{"compound": "Ga2Hf5N3", "space_group": "R-3m, no. 166", "system": "isolated O solute atom", "method": "DFT-r2SCAN", "ΔH_sol(O on N site) [eV]": -4.24, "heat of solution of oxygen on the nitrogen sublattice at the solubility limit [eV]": 1.15, "change in supercell volume on replacing one nitrogen atom with oxygen [Å³]": 0.2}
{"compound": "Ti3GeN2", "space_group": "P63/mmc", "system": "dilute O solute", "method": "DFT-r2SCAN", "ΔH_sol(O on N site) [eV]": -3.86, "heat of solution of oxygen on the nitrogen sublattice at the solubility limit [eV]": 0.49, "change in supercell volume on replacing one nitrogen atom with oxygen [Å³]": 1.4}
{"compound": "ScHf5N6", "space_group": "C2/m, no. 12", "system": "isolated O solute atom", "method": "DFT-r2SCAN", "ΔH_sol(O on N site) [eV]": -4.57, "heat of solution of oxygen on the nitrogen sublattice at the solubility limit [eV]": 1.10, "change in supercell volume on replacing one nitrogen atom with oxygen [Å³]": 0.4}
{"compound": "Zr2GaN", "space_group": "P6_3/mmc, no. 194", "system": "isolated O solute atom", "method": "DFT-r2SCAN", "ΔH_sol(O on N site) [eV]": -4.43, "heat of solution of oxygen on the nitrogen sublattice at the solubility limit [eV]": 0.89, "change in supercell volume on replacing one nitrogen atom with oxygen [Å³]": -0.8}
{"compound": "Ta2GaN", "space_group": "P6_3/mmc, no. 194", "system": "isolated O solute atom", "method": "DFT-r2SCAN", "ΔH_sol(O on N site) [eV]": -2.80, "heat of solution of oxygen on the nitrogen sublattice at the solubility limit [eV]": 1.31, "change in supercell volume on replacing one nitrogen atom with oxygen [Å³]": 0.2}
{"compound": "MgTi5N6", "space_group": "C2/m, no. 12", "system": "isolated O solute atom", "method": "DFT-PBEsol", "ΔH_sol(O on N site) [eV]": -4.15, "heat of solution of oxygen on the nitrogen sublattice at the solubility limit [eV]": 1.39, "change in supercell volume on replacing one nitrogen atom with oxygen [Å³]": 0.6}